compound; system; functional; remark; result
tetragonal (P42/nmc) HfO2 with Y on 6.25% of the cation sites and compensating vacancies on 1.56% of the O sites; clamped to the polar phase's (111) plane at -2% biaxial strain, in its own lowest orientation, one quasi-random Hf30Y2O63 cell; r2SCAN+rVV10; the tetragonal cell is distorted, and is tetragonal only on average; "average effective coordination number of Y 7.6; d_mean(Y), bond length 2.313 Å; average effective coordination number of Hf 6.5; d_mean(Hf), bond length 2.125 Å; average effective coordination number of O 3.3; d_mean(O), bond length 2.135 Å"
polar orthorhombic (Pca21) Hf0.5Zr0.5O2 with Y on 6.25% of the cation sites and compensating vacancies on 1.56% of the O sites; (001) growth plane, -2% biaxial strain, disorder represented by a single quasi-random Hf15Zr15Y2O63 supercell; r2SCAN+rVV10; -; "average effective coordination number of Y 6.4; d_mean(Y), bond length 2.240 Å; average effective coordination number of Hf 6.7; d_mean(Hf), bond length 2.116 Å; average effective coordination number of Zr 6.7; d_mean(Zr), bond length 2.127 Å"
antipolar orthorhombic Pbca ZrO2 with an yttrium cation fraction of 6.25% and a compensating oxygen-vacancy concentration of 1.56% of O sites; in-plane lattice fixed to the polar phase's (001) plane at 0% biaxial strain, most stable orientation of this phase, one Zr30Y2O63 special quasirandom structure; r2SCAN+rVV10; -; "average effective coordination number of Y 6.4; d_mean(Y), bond length 2.256 Å; average effective coordination number of Zr 6.7; d_mean(Zr), bond length 2.146 Å; average effective coordination number of O 3.4; d_mean(O), bond length 2.148 Å"